When SrCu2GeSe4 (Ama2) is calculated with DFT-HSE06, the computed minimum direct band gap is 1.86 eV. When Al3BC3 (P63/mmc) is calculated with DFT-HSE06, the computed minimum direct band gap is 3.23 eV. We ran DFT-r2SCAN on NbGaTe (P4/nmm) and found that its ρ is 7.44 g/cm3, its E_compound − E_competing phases is 101 meV/atom, its cohesive energy E_c is 4.24 eV/atom and its DOS(E_F) is 0.38 per eV per atom. When PdMg3Ge4O12 (P1) is calculated with DFT-r2SCAN, the average volume per atom is 10.1 Å³/atom. We ran VASP (PBEsol with hybrid band edges) on 4H-SiC, doped with 10^20.5 cm⁻³ Al and 10^20.1 cm⁻³ P, grown at 2200 °C with anion share 1 and 10^−1 bar of hydrogen, annealed at 1200 °C (remark: hydrogen from H2 or its compound with the anion, whichever gives it the lower chemical potential) and found that its log10 of the hole concentration in cm⁻³ is 16.64, its acceptor energy level is 0.354 eV, its log₁₀(solubility/cm⁻³) is 20.48 and its dopant supersaturation is 0.0204 eV. When Cs2Mg2Mo3O12 (P213) is calculated with r²SCAN+rVV10, the magnetic moment is 0.00 μB/atom. When Cu2Tl2SiSe4 (Ibam) is calculated with r²SCAN+rVV10, the average volume per atom is 23.1 Å³/atom. When AuIr3Rh6 (P4/mmm) is calculated with DFT-r2SCAN, the ρ is 16.21 g/cm3, the E_compound − E_competing phases is 40 meV/atom, the cohesive energy E_c is 5.70 eV/atom and the DOS(E_F) is 0.97 per eV per atom. When TlAs4O6I (P6/mmm) is calculated with G0W0@r²SCAN, the computed G0W0 band gap is 4.51 eV. We ran the study of adsorption in HSE06+D4 (starting from r²SCAN's structures) on the (01-12) surface of delafossite CuCoO2 (R-3m) and found that its HSE06-D4 adsorption energy of CO is -1.02 eV. When TaTi2 (I4/mmm) is calculated with DFT-PBE, the magnetic moment is 0.00 μB/atom. We ran Quantum ESPRESSO (PBE, equivalent core) on the H2N–Si–NH–Si(O)(O)–CH3 dimer configuration (strain = +2%) and found that its ΔE_B(O 1s) is -0.25 eV and its Si 2p chemical shift for the right-hand atom is 3.21 eV. When the (20-5) surface plane of La8Ca3N9H2 (C2/m) is calculated with r²SCAN+rVV10, the electron work function is 2.23 eV. We ran DFT-r2SCAN on TmBiS3 (R-3) and found that its ρ is 6.12 g/cm3 and its E_compound − E_competing phases is 39 meV/atom. We ran DFT-r2SCAN on Ge-containing Si(001) at −2% strain in equilibrium with a reservoir of Te at Δμ = −0.56 eV and found that its surface energy (E_surf) is 0.749 J/m^2, its chemical potential at which the surface clears is -1.19 eV, its distance from a phase boundary is 0.63 eV and its E_seg is -0.00833 eV. When CsLiH2 (Cmce) is calculated with DFT-r2SCAN, the magnetic moment is 0.00 μB/atom. We ran DFT-r2SCAN on Pd2Lu2Sm (Cmmm) (remark: 4f moments left out) and found that its magnetic moment is 0.00 μB/atom. We ran DFT-r2SCAN on Ga2Sr3O5Se (P4/mmm) and found that its ρ is 5.60 g/cm3, its E_compound − E_competing phases is 51 meV/atom and its cohesive energy E_c is 5.03 eV/atom. When the (001) surface of LiMo4B4 (P-4m2) is calculated with r²SCAN+rVV10, the electron work function is 2.98 eV. We ran DFT-r2SCAN on Rh3BaGe2 (Imma) and found that its magnetic moment is 0.00 μB/atom. When TiN: the TiN(001) surface with 1 Cl and 2 O added, and 1 N removed, structure d55cfc is calculated with DFT-r2SCAN, the E − E_start is -6.47 eV. When Be3Ba2B2O8 (R32) is calculated with GW (G0W0@r²SCAN), the computed band gap is 7.32 eV. When SiMe2Cl2, 100 °C is calculated with our DFT code (PBE-D3), the E_TS(oxide) is 0.55 eV, the oxide-surface reaction energy is -0.26 eV and the log10 of the coated area fraction on the slower surface is -5.46. We ran DFT-r2SCAN on the (111) surface plane of GaPd2Mg (Fm-3m) and found that its γ_surf is 1.32 J/m^2.